Si: silicon with 3 As added and 2 Si removed, in charge state +2, structure df7f8a by PBEsol => E_rel (start = 0) -0.68 eV
HfO2: polar orthorhombic HfO2 with 1 F, 1 Si and 1 H added, and 1 Hf removed, in charge state +2, structure 12c627 by PBEsol => E_rel (start = 0) 0.96 eV